Computed values

| formula | functional | remark | vacancy-mediated migration barrier of substitutional Co on Cu sites along [1$\bar{1}$0], as an Co–vacancy pair [eV] | vacancy-mediated migration barrier of substitutional Co on Cu sites along [33$\bar{2}$], as an Co–vacancy pair [eV] | cobalt interstitial or interstitialcy migration barrier in the [1$\bar{1}$0] direction [eV] | cobalt interstitial or interstitialcy migration barrier in the [33$\bar{2}$] direction [eV] |
|---|---|---|---|---|---|---|
| Co diffusion along the Σ11 (113)[1-10] symmetric tilt grain boundary in fcc Cu | RPBE | the same calculation in r2SCAN missed its lab check | 0.41 | 0.76 | 0.60 | 0.63 |